First-principles data

## MoHf4N4 in I4/m, no. 87
r2SCAN meta-GGA results
a* − b*: -5.8

## K2ZnO2 in Ibam, gap: HSE06, wavelength: 589, thickness: 500
r2SCAN meta-GGA results
calculated Kane parameter Ep for the transition across the lowest direct bandgap: 0.97 eV

## NaRbTe in P4/nmm, no. 129
Boltzmann equation in r2SCAN+rVV10 results
off-diagonal fraction κOD/κL at 300 K (BTE, r2SCAN): 3.00 %
r2SCAN Boltzmann-transport lattice thermal conductivity anisotropy (highest/lowest direction) at 300 K: 1.54
lattice thermal conductivity along the least conductive direction at 300 K (BTE, r2SCAN): 1.39 W/mK
average frequency-normalised phonon linewidth at 300 K (Boltzmann transport, r2SCAN): 2.00 %
r2SCAN BTE lattice thermal conductivity at 300 K, averaged over x, y and z: 1.89 W/mK

## Y2Ba2O5 in Pbam, no. 55
r2SCAN meta-GGA results
magnetic moment: 0.0 μB per atom

## ZnHgMg2Se4 in I-42m, no. 121
Boltzmann equation in r2SCAN+rVV10 results
off-diagonal fraction κOD/κL at 300 K (BTE, r2SCAN): 4.13 %
κ_lat anisotropy (most conductive over least conductive direction) at T = 300 K in r2SCAN with a dispersion correction: 1.2
κ_lat along the lowest-conductivity axis (T = 300 K, r2SCAN+rVV10): 2.08 W/mK
mean relative phonon linewidth at 300 K (dispersion-corrected r2SCAN): 2.1 %
r2SCAN BTE lattice thermal conductivity at 300 K, averaged over x, y and z: 2.36 W/mK

## Al2SiTe in I-42d, no. 122
Boltzmann equation in r2SCAN results
off-diagonal fraction κOD/κL at 300 K (BTE, r2SCAN): 0.67 %
r2SCAN Boltzmann-transport lattice thermal conductivity anisotropy (highest/lowest direction) at 300 K: 1.09
lattice thermal conductivity along the least conductive direction at 300 K (r2SCAN): 14.8 W/mK
average frequency-normalised phonon linewidth at 300 K (Boltzmann transport, r2SCAN): 0.67 %
r2SCAN BTE lattice thermal conductivity at 300 K, averaged over x, y and z: 15.74 W/mK

## V2CoSe4 in C2/m, no. 12
r2SCAN meta-GGA results
bulk modulus K: 71 GPa

## In2K2Te3 in C2/m, no. 12
r2SCAN meta-GGA results
electronic contribution to the dielectric constant from r2SCAN: 6.01